Crystal  System  Functional  Remark  Result
Si(001)-(2×1) surface terminated with hydrogen except at the reaction site  band of the Ge-H stretch of GeH bonded to three Si (one mode per cell) at the reacting site after the step H2O(g) → OH* + H* (at the two atoms of one dimer (bare Si and bare Ge)), cell covering 2.4 square nanometres  PBEsol  the product may have lower forms  ⟨d⟩ of the stretching bonds 1.545 Å
α-cristobalite SiO2(101) with 4.9 single silanols per nm²  band of the O-H stretch of OH bonded to Hf and Si (one mode per cell) at the reacting site after the step Hf-O-H* + Zr(NMe2)4 → Hf-O-Zr(NMe2)3* + HNMe2 (earlier: HfCl4 binds at O-H and loses Cl as HCl, then H2O replaces the grafted group's Cl with OH, releasing HCl (three times)), 1.6 nm² cell  r²SCAN+rVV10  the product may have lower forms  ⟨d⟩ of the stretching bonds 0.975 Å; bond-parallel Cartesian force constant k∥ between the two bonded atoms 44.3 eV/Å²
(0001) surface of β-Si₃N₄ bearing 6.0 NH₂ and 6.0 NH per square nanometer  band of the antisymmetric Hf-N stretch of NH2 bonded to Hf (mixed with the rock of NH2 bonded to Hf; one mode per cell) at the reacting site after the step N-Hf(NH2)(NEtMe)2* + NH3 → N-Hf(NH2)2(NEtMe)* + HNEtMe (earlier: Hf(NEtMe)4 binds at N-H and loses NEtMe as HNEtMe, then NH3 replaces the grafted group's NEtMe with NH2, releasing HNEtMe), cell covering 1.5 square nanometres  r²SCAN+rVV10  the product may have lower forms  ⟨d⟩ of the stretching bonds 2.086 Å; bond-parallel Cartesian force constant k∥ between the two bonded atoms 14.5 eV/Å²
hydroxylated (0001) surface of α-Al₂O₃ at a bridging OH coverage of 15.3 nm⁻²  band of the antisymmetric Ru-C stretch of CH bonded to two C and Ru (2 modes per cell) at the reacting site after the step O-H* + RuCp2 → O-Ru(C5H5)* + CpH, cell covering 1.4 square nanometres  r²SCAN+rVV10  the product may have lower forms  ⟨d⟩ of the stretching bonds 2.105 Å; bond-parallel Cartesian force constant k∥ between the two bonded atoms 8.8 eV/Å²